Calculated properties

amorphous In-Zn-O with In:Zn = 1:5, Zn atom (bonded to 4 O; 3.85 Å from the defect) at an O vacancy holding one H (charge +1; as H on metal; the missing O was bonded to 2 In and 2 Zn; nearest metals Zn at 2.0 Å, Zn at 2.0 Å, In at 2.2 Å, In at 2.9 Å and Zn at 3.2 Å) | r²SCAN (remark: such values missed their lab check; a learned potential made the glass) | QCC C_Q for Zn-67: 15.5 MHz | electric-field-gradient (EFG) asymmetry η: 0.75
alpha-quartz SiO2 (P3221, #154), sodium–germanium defect pair (Na_i–Ge_Si), charge 0, spin 1/2, about C1 symmetry, nucleus: Si with 4 O at 1.60 to 1.63 Å, 3.06 Å from the atom with the most spin | r²SCAN on HSE06 geometries (remark: this charge is never the stable one; the isotropic part lacks core polarization) | isotropic hyperfine constant a(²⁹Si): 7.37 MHz | anisotropic ²⁹Si hyperfine constant b (A∥ = a + 2b): -0.71 MHz
monoclinic HfO2 (P21/c, #14), hydrogen–niobium defect pair (H_i–Nb_Hf), charge -1, C1 symmetry, local vibrational mode: the highest of 3, mainly a stretch of Nb-H | r²SCAN | harm. freq.: 1770 cm^-1 | harmonic wavenumber with deuterium substituted for the hydrogen atom of the defect: 1262 cm^-1
bare Rh(111), C atom (in C4H10NSi; bonded to 2 H, N and C; one of 2 alike) of reacted SiH3(NEt2) (split into C4H10NSi (on Rh) and 3 × H (on Rh)), coverage 1.01 per nm² | r²SCAN on r²SCAN+rVV10 geometries (remark: other products may be lower) | Bader atomic charge q(C) in the electronic ground state: 0.38 e | initial-state C 1s CLS range over like atoms (max − min): 0.11 eV
Si–O bond cleavage in SiF3-OPO(OH)2 (a cluster model of phosphosilicate glass) by H3PO4 in aqueous solution, 3 further explicit waters, etchant at 1 mol/L, associative path | ωB97M-V/SMD//B3LYP-D4 (remark: this method missed its lab check) | Gibbs free energy of the reactant complex relative to the separated reactants at 25 °C: -3.1 kJ mol⁻¹ | first transition-state free energy referenced to the reactants at infinite separation (silicon–oxygen bond formation, 25 °C): 2.4 kJ mol⁻¹ | Gibbs energy of the addition intermediate at 25 °C measured from the isolated reactants: -26.1 kJ mol⁻¹ | ΔG_TS2 (Si-O breaking + 2 H transfers, T = 25 °C, relative to the free reactants): 4.2 kJ mol⁻¹ | product-complex free energy at 25 °C, referenced to the free reactants: -23.6 kJ mol⁻¹
monoclinic ZrO2 (P21/c), Ta on Zr's site, net spin 0 μB at charge +1 and 1 μB at charge 0 | HISS (remark: the host also self-traps holes; such values missed their lab check) | emission FWHM at 0 K for hole capture in charge state 0: 0.60 eV
CNH adsorbed on Al/Ru-terminated RuAl(110) | rev-vdW-DF2 | net Bader charge of the adsorbate: -0.58 e | ΔΦ upon adsorption (1 adsorbate per 1.01 nm²): -0.44 eV | highest adsorbate normal-mode frequency (harmonic approximation): 3453 cm^-1
the reaction CHCHCCCH* → C2H2* + CHCC* on Co/Si-terminated CoSi2(110) | rev-vdW-DF2 (remark: this method missed its lab check; the surface itself rearranges) | transition-state energy relative to the adsorbed reactant: 1.52 eV
Zr adatom on Pd(100) | transition-state theory on RPBE with PBEsol's prefactor (remark: the same calculation in r2SCAN+rVV10 missed its lab check on barriers; the program warned about an electronic state; the slab's magnetism may be an artefact; the prefactor is assumed, and may be tenfold off) | surface exchange rate per path for the adatom at 25 °C: 1.3e+06 s⁻¹ | surface exchange rate per path for the adatom at 100 °C: 2.5e+07 s⁻¹ | surface exchange rate per path for the adatom at 250 °C: 7e+08 s⁻¹ | surface exchange rate per path for the adatom at 400 °C: 4.5e+09 s⁻¹
4H-SiC (P63mc, #186), rhenium substituting for silicon, 4H polytype, charge +2, spin 1/2, on the quasi-cubic site of Si, about C1 symmetry, nucleus: Si with 4 C at 1.86 to 1.93 Å, 3.11 Å from the atom with the most spin | r²SCAN on HSE06 geometries (remark: the isotropic part lacks core polarization) | isotropic hyperfine constant a(²⁹Si): -33.9 MHz | anisotropic ²⁹Si hyperfine constant b (A∥ = a + 2b): -2.79 MHz
amorphous-phase Zn2SiO4, reaction Zn-O + H2 → Zn-H + H-O of one molecule with one Zn-O bond, at one 1.87 Å bond picked as typical, with the attacked Zn bonded to 4 O, and the leaving O to 1 Si and 2 Zn at angles of 111° and 127° to the bond | r²SCAN+rVV10 (remark: not checked against measurements; a learned potential made the glass; the search is unsure in glasses with a metal) | energy of the molecular precursor state relative to the gas-phase molecule plus the empty glass: -0.10 eV
m-ZrO2 (P21/c) with 1.56% Se on the anion sublattice, stress-free, Zr32O63Se cell | PBEsol (remark: not checked against measurements) | relative energy with respect to the ferroelectric Pca2_1 phase: -57.3 meV per formula unit
clean (110) surface of molybdenum, band of the bend of CH bonded to two C and Mo (mixed with the C-C stretch of CH bonded to two C and Mo; bend of CH bonded to two C and two Mo; the higher in wavenumber of 2 such; one mode per cell) at the reacting site before the step C5H5* → C5H4* + H* (earlier: Cp is adsorbed alone), 1.1 nm² cell | r²SCAN+rVV10 (remark: such values missed their lab check in r2SCAN+rVV10) | harm. freq.: 1353 cm^-1
reaction HI* → H* + I* on Ru(0001) precovered with 1.9 (EtCp) per nm², 1.59 nm² cell | rev-vdW-DF2 | I-H bond length in the transition state (breaking bond): 1.85 Å | ν‡ (magnitude of the imaginary frequency, fixed slab): 578 cm^-1 | net QTAIM charge on the adsorbate in the transition state: -0.08 e | E_ZPE(TS) − E_ZPE(IS): -0.03 eV
wurtzite GaN (P63mc, #186), sulfur–fluorine defect pair (S_N–F_N), net spin 0 μB at charge +3 and 1 μB at charge +2, in a metastable form at charge +3 | DD-r²SCAN (remark: one charge is never the lowest (negative U); the pair isn't bound at some charges; such values missed their lab check) | relaxation energy in charge state +3, from the equilibrium geometry of charge state +2: 1.53 eV
interstitial O atom in the vicinity of the a-Al2O3/a-SiO2 interface, 5.6 Å into the amorphous SiO2 from interface 1, bonded to 1 O + 1 Si at charge +1, bonded to 2 Si at charge -2 | HSE06 (remark: one site in one model; not converged with the cell's size; this method missed its lab check; includes rebonding) | offset ΔQ of the potential energy minima in the configuration coordinate diagram, 0/-2: 12.8 amu^½ Å
cubic GaAs, tantalum in an interstitial position, charge +1, spin 1, about C3v symmetry, nucleus: As with 4 Ga at 2.45 to 2.59 Å and 1 Ta at 2.89 Å, 2.89 Å from the atom with the most spin, mean of 3 alike | HSE06 (remark: the isotropic part lacks core polarization; in a test radical the isotropic part was over 25% off the all-electron value) | ⁷⁵As principal hyperfine coupling constant of smallest magnitude: -0.37 MHz | intermediate-magnitude principal value of the ⁷⁵As hyperfine tensor: -18.5 MHz | principal HFCC A(⁷⁵As), greatest in magnitude: -27.7 MHz
amorphous Si2N2O with 1.7 NH2, 3.4 OH and 3.4 NH per nm², etch step (*N)(*O)2SiF + HF(g) + H2O(g) → (*N)(*O)SiF2 + *OH + H2O(g) (HF breaking the Si-O back bond, with H2O as the proton's relay), at the Si that starts bonded to F at 1.59, O at 1.62, O at 1.62 and N at 1.70 Å, whose 1.62 Å bond breaks, 1.18 nm² cell | transition-state theory on RPBE//r²SCAN+rVV10 (remark: r2SCAN+rVV10 missed its lab check on barriers; a higher saddle may lie on the way; a lower path may exist; its edge-sharing tetrahedra may be unusually reactive; one patch of a glass that a learned potential made; one site of one small amorphous model; the surface is metastable, as it has a lower form) | common logarithm of the rate coefficient in s⁻¹ for crossing the barrier from the adsorbed state at 25 °C: -24.7 | common logarithm of the rate coefficient in s⁻¹ for crossing the barrier from the adsorbed state at 250 °C: -9.1 | common logarithm of the rate coefficient in s⁻¹ for crossing the barrier from the adsorbed state at 600 °C: -0.9
antiparallel GaSe-type AlSe/PtSe2 heterobilayer (AlSe on top) in AbC/BaaB stacking, sites lettered from the bottom, anions in capitals, strained to a common lattice | HSE06 on r²SCAN+rVV10 geometries (remark: not checked against measurements) | computed energy gap: 1.8 eV
nitrogen substituting for oxygen in amorphous gallium zinc oxide with Ga:Zn = 2:1, at an O site originally bonded to Ga at 1.82 Å, Ga at 1.95 Å, Zn at 1.98 Å, Fermi level at the conduction band minimum, against ½N2 and ½O2 | r²SCAN (remark: a learned potential made the glass; not checked against measurements, and a related check on crystals missed; one site in one model) | E_f (q = +1): 5.07 eV | E_f (q = -1): 3.85 eV
hydroxylated (0001) surface of α-Al2O3 with a bridging OH density of 15.3 nm⁻², C atom (in a molecule with no bond to the surface; bonded to 3 H and N; one of 6 alike) of intact adsorbed ZrCp(NMe2)3, coverage 0.73 per nm² | PBEsol ΔSCF on r²SCAN+rVV10 geometries (remark: not checked against measurements) | XPS chemical shift of C 1s relative to carbon bonded to 3 H and N in gaseous cyclopentadienyl tris(dimethylamino)zirconium: -1.25 eV
amorphous Ga-Zn oxide (Ga:Zn = 1:1), Ga atom (bonded to 4 O; 3.49 Å from the defect) at an O vacancy (charge +2; the missing O was bonded to 2 Ga and 1 Zn; nearest metals Ga at 2.0 Å, Ga at 2.1 Å, Zn at 2.5 Å, Ga at 3.3 Å and Ga at 3.4 Å) | LAK on r²SCAN geometries (remark: such values missed their lab check; a learned potential made the glass) | ⁷¹Ga quadrupole coupling constant (C_Q): 11.2 MHz
aqueous conversion of [Co(C6H6NO6)(H2O)2]⁻ (distorted octahedral, quartet, ligand bound by 1 amine N and 3 carboxyl O) to [Co(C6H6NO6)(H2O)]⁻ (trigonal bipyramidal, quartet, ligand bound by 1 amine N and 3 carboxyl O), balanced by liquid water; ligand, in any protonation state: nitrilotriacetate | ωB97M-V/SMD//B3LYP-D4 with no outer waters (remark: not checked against measurements) | ΔG° at 25 °C: -4.6 kJ mol⁻¹
hydroxyl-terminated wurtzite ZnO(0001) with bridging OH at a surface density of 5.6 nm⁻², O atom (in HO2; bonded to O, and to 2 Zn of the surface) of the adsorbed product of the step OH* + H2O2 → OOH* + H2O, coverage 0.92 per nm² | r²SCAN+rVV10 (remark: the slab has an unscreened polarization field; the product may have lower forms) | oxygen–oxygen bond length: 1.48 Å | minimum adsorbate–substrate bond length d(O–Zn): 2.05 Å | maximum bond length r_max(O–Zn_surf): 2.18 Å | height above the topmost non-hydrogen atom of the adsorbate-free surface: 0.2 Å
rutile TiO2 (P42/mnm), Al on Ti's site next to F on O's site, charge -1, spin 1/2, about C1 symmetry, nucleus: Ti with 6 O at 1.88 to 2.06 Å, 2.89 Å from the atom with the most spin | PBEsol on HSE06 geometries (remark: hardly checked against measurements for such a metal; much of the isotropic part may be the PAW potential's error; the orbital term is left out, and may be large) | isotropic hyperfine parameter a for ⁴⁷Ti: 2.57 MHz
oxidation of the Ge–Si bond in Ge(SiH3)(OH)2-SiH3 (a cluster model of SiGe) by aqueous H2O2 in the presence of H3O⁺, 3 further explicit waters, etchant at 1 mol/L, its parts already together, multistep oxidation | PBE0-D3(BJ)/SMD//B3LYP-D4 (remark: this method missed its lab check) | Gibbs energy of the third transition state relative to the separated reactants (2 Ge-O bonds form, O-O breaks and 2 H transfers, 25 °C): 55.3 kJ/mol
amorphous Hf0.5Zr0.5O2 on amorphous SiO2, O atom (bonded to 2 Si at 1.71 to 1.76 Å and 1 Zr at 2.16 Å; 1.5 Å from the defect's centre; 0.7 Å into the amorphous SiO2 from the interface) at an O vacancy (charge +2; 0.3 Å into the amorphous Hf0.5Zr0.5O2 from the interface) in a stack | r²SCAN ΔSCF on HSE06 geometries (remark: atoms' shifts narrowly missed their lab check; one small model of the interface; includes a wider rearrangement of the stack; atoms move off their sites; includes this model's interface dipole) | O 1s core-level shift with respect to the mean binding energy in the interior of a-Hf0.5Zr0.5O2 without the defect: 3.69 eV
defect complex of an oxygen vacancy and an added hydrogen atom near the a-ZrO2/a-Al2O3 heterointerface, 0.6 Å into the amorphous ZrO2 from interface 1 | r²SCAN (remark: one site in one model; a lower structure may be missing; the passivant doesn't stay bonded at the defect; a nearby site is lower; a lower state of another sort isn't counted; includes a wider rearrangement of the stack; its depth differs with its charge; not checked against measurements) | ΔE_pass relative to H2 molecules, E_F at mid-gap of a-ZrO2 (negative = exothermic): 0.03 eV
V_Si near the Si2N2O/Si(001) interface, 2.1 Å into the Si from interface 2, at a site bonded to 4 Si | TASK (remark: one site in one model; shallow levels aren't counted) | stable charge state throughout the Si band gap: 0.00 e
Cr adatom on W(100) | transition-state theory on RPBE with r²SCAN+rVV10's prefactor (remark: the same calculation in r2SCAN+rVV10 missed its lab check on barriers; functionals disagree on its spin) | surface-diffusion hop rate per path, lowest-barrier direction, 25 °C: 0.00093 s⁻¹ | surface-diffusion hop rate per path, lowest-barrier direction, 100 °C: 1.3 s⁻¹ | surface-diffusion hop rate per path, lowest-barrier direction, 250 °C: 5400 s⁻¹ | surface-diffusion hop rate per path, lowest-barrier direction, 400 °C: 540000 s⁻¹
amorphous oxide with a metal composition of In:Ga:Zn = 3:1:1, O atom (neighbours In at 2.06 Å (which has 5 O), In at 2.12 Å (6 O), In at 2.17 Å (7 O)), defect-free, quenched sample 7, 1 eV broadening, energy scale calibrated to ZnO's measured peak | LAK with a full core hole on r²SCAN geometries (remark: not checked against measurements; a learned potential made the glass) | cross section at the 1st of 3 maxima in the O K-edge NEXAFS spectrum: 1.16 Mb | O K-edge XAS intensity at the top of peak 2 of 3 (as a cross section): 0.67 Mb | σ_abs at the 3rd of 3 O K-edge peaks: 0.55 Mb
cleavage of the Si-N bond in Si(NH2)2(OH)-N(SiH3)2 (Si3N4 cluster model) by aqueous HF in the presence of H3PO4, 3 further explicit waters, etchant at 1 mol/L, its parts already together, associative path | r²SCAN-D4/SMD//B3LYP-D4 (remark: this method missed its lab check) | Gibbs free energy of the reactant complex relative to the separated reactants at 25 °C: -11.7 kJ mol⁻¹ | G(first intermediate, adduct) − G(separated reactants) at 25 °C: -26.2 kJ mol⁻¹ | Gibbs free energy change from the isolated reactants to the second transition state (involving 2 H transfers) at 25 °C: -16.6 kJ mol⁻¹ | ΔG of the second intermediate vs. separated reactants (adduct, 25 °C): -63.6 kJ mol⁻¹ | Gibbs energy ΔG at 25 °C of the third TS referenced to the separated reactants (Si–F bond formation accompanied by 2 hydrogen transfers): -25.5 kJ mol⁻¹ | Gibbs free energy change for forming the third intermediate (adduct) from the isolated reactants at 25 °C: -100.0 kJ mol⁻¹